First-principles data

| Formula | Symmetry | Theory | Remark | Result |
|---|---|---|---|---|
| alpha-Mg₂SiO₄ | - | DFT-r2SCAN | - | percent change of axes for 1 percent of volume (a) 0.43; percent change of axes for 1 percent of volume (b) 0.34; percent change of axes for 1 percent of volume (c) 0.22 |
| B-Nb₂O₅ | No. 15 | DFT-r2SCAN | - | percent change of axes for 1 percent of volume (a) 0.18; percent change of axes for 1 percent of volume (b) 0.31; percent change of axes for 1 percent of volume (c) 0.35 |
| La2Ni3 | Cmce | DFT-r2SCAN | - | percent change of axes for 1 percent of volume (a) 0.29; percent change of axes for 1 percent of volume (b) 0.38; percent change of axes for 1 percent of volume (c) 0.33 |
| Pd₂Te₃ | No. 164 | r2SCAN+rVV10 | - | percent change of axes for 1 percent of volume (a) 0.20; percent change of axes for 1 percent of volume (c) 0.60 |
| Zr₂NiP | No. 11 | DFT-r2SCAN | - | percent change of axes for 1 percent of volume (a) 0.31; percent change of axes for 1 percent of volume (b) 0.31; percent change of axes for 1 percent of volume (c) 0.36 |
| Sr₆Ge₅N₂ | No. 59 | DFT-r2SCAN | - | percent change of axes for 1 percent of volume (a) 0.31; percent change of axes for 1 percent of volume (b) 0.32; percent change of axes for 1 percent of volume (c) 0.38 |
| BiCrTeO6 | P-31c | r2SCAN+U | - | percent change of axes for 1 percent of volume (a) 0.22; percent change of axes for 1 percent of volume (c) 0.56 |
| Ag₂P₃O₉ | No. 193 | DFT-r2SCAN | In frozen waves, with the same functional and other k-points, the mode nearest to the one at 81i cm⁻¹ lies at 66i, so that frequency is doubtful; In frozen waves, with the same functional and other k-points, the mode nearest to the one at 33i cm⁻¹ lies at 23i, so that frequency is doubtful | percent change of axes for 1 percent of volume (a) 0.23; percent change of axes for 1 percent of volume (c) 0.54 |
| langasite-type Sr₃Ga₃TaSi₂O₁₄ | - | DFT-r2SCAN | - | percent change of axes for 1 percent of volume (a) 0.39; percent change of axes for 1 percent of volume (c) 0.23 |
| Bi₃ScO₆ | No. 148 | DFT-r2SCAN | - | percent change of axes for 1 percent of volume (a) 0.35; percent change of axes for 1 percent of volume (c) 0.30 |
| ZrTaO4 | P21/c | DFT-r2SCAN | - | percent change of axes for 1 percent of volume (a) 0.35; percent change of axes for 1 percent of volume (b) 0.42; percent change of axes for 1 percent of volume (c) 0.27 |
| Ba₃CoO₅ | No. 140 | r2SCAN+U | - | percent change of axes for 1 percent of volume (a) 0.40; percent change of axes for 1 percent of volume (c) 0.20 |